| Formula | Space group | Functional | Result |
|---|---|---|---|
| YTi2Ga2 | I4/mmm, No. 139 | r²SCAN | EFG tensor eigenvalue V_zz for Y -2.44 ×10²¹ V/m²; Y quadrupolar asymmetry parameter η_Q 0.00; EFG tensor eigenvalue V_zz for Ti -1.45 ×10²¹ V/m²; Ti quadrupolar asymmetry parameter η_Q 0.00; magnitude of the Ti quadrupole coupling constant 8.69 MHz; max. NQR freq. (Ti) 1.86 MHz |
| NbCoAl2 | P4/mmm | r²SCAN | volume 14.0 Å³ per atom |
| Ni2RhCu | I4/mmm, No. 139 | r²SCAN | nearest-neighbour Ni–Ni distance 2.54 angstrom; closest Rh–Cu contact distance 2.54 angstrom |
| RhGa3 | Cmcm, No. 63 | r²SCAN | position of the reflectivity dip 520 nm; reflectance R(λ_dip) 49 % |
| Tl5Ti2Cl12 | C2, No. 5 | r2SCAN+U+rVV10 | average Tl Bader charge 0.74 e; average Ti Bader charge 2.02 e; average Cl Bader charge -0.64 e |
| TiMn2Ir3 | Cmmm, No. 65 | r²SCAN | Ti 3d projected DOS at the Fermi level (states/eV per Ti atom) 0.12; Mn 3d projected DOS at the Fermi level (states/eV per Mn atom) 0.19; Ir 5d projected DOS at the Fermi level (states/eV per Ir atom) 0.41 |
| Rb2Pa2UTe6 | C2/m, No. 12 | r2SCAN+rVV10 | Pa 6d projected DOS at the Fermi level (states/eV per Pa atom) 0.36; Pa 5f projected DOS at the Fermi level (states/eV per Pa atom) 1.24; U 6d projected DOS at the Fermi level (states/eV per U atom) 0.63; U 5f projected DOS at the Fermi level (states/eV per U atom) 0.15; Te 5s projected DOS at the Fermi level (states/eV per Te atom) 0.005; Te 5p projected DOS at the Fermi level (states/eV per Te atom) 0.051 |
| Pb4SeCl6 | Cm, No. 8 | r2SCAN shifted to the HSE06 gap+SOC | long-wavelength refractive index 2.46; electronic dielectric constant 6.06; refractive index at 589 nm 2.69; birefringence Δn at long wavelengths 0.057; Δn(589 nm) 0.084; photon energy hν at the 1 per micron onset of direct absorption 2.46 eV |
| HoVB4 | Pbam, No. 55 | r²SCAN | EFG tensor eigenvalue V_zz for V 5.61 ×10²¹ V/m²; V quadrupolar asymmetry parameter η_Q 0.88; magnitude of the V quadrupole coupling constant 7.06 MHz; max. NQR freq. (V) 1.39 MHz |
| Th(C2O4)2·4H2O | C2/c | HSE06 | computed electronic band gap 5.03 eV |
| Mg6NiMnO8 | P4/mmm, No. 123 | r2SCAN+U | bandgap pressure coefficient α_P -12.2 meV/GPa; computed derivative of the band gap with respect to ln V 2.07 eV; log-log slope of magnetic moment versus volume 0.08; K 169 GPa |
| SrRhAl2 | Cmcm, No. 63 | r²SCAN | ε_1 at 633 nm -5.1; ε″(633 nm) 7.0 |
| Pb3HgO3 | R-3 | r2SCAN+rVV10 | computed electronic band gap 2.07 eV |
| CaZrV2O8 | I-4m2, No. 119 | r²SCAN | hole effective mass m_h* in the (001) plane 3.8 m0; hole effective mass along the c axis 7.7 m0 |
| HfVB4 | Immm, No. 71 | r²SCAN | EFG tensor eigenvalue V_zz for Hf 6.78 ×10²¹ V/m²; Hf quadrupolar asymmetry parameter η_Q 0.15; magnitude of the Hf quadrupole coupling constant 553 MHz; max. NQR freq. (Hf) 118 MHz; EFG tensor eigenvalue V_zz for V -2.11 ×10²¹ V/m²; V quadrupolar asymmetry parameter η_Q 0.71 |
| Li2Dy2ZrS6 | C2/m, No. 12 | r2SCAN shifted to the HSE06 gap | RI (λ = 589 nm, ⊥ ab plane) 2.47; refractive index at 589 nm for light polarized along a 2.68; refractive index n along [010] at λ = 589 nm 2.70 |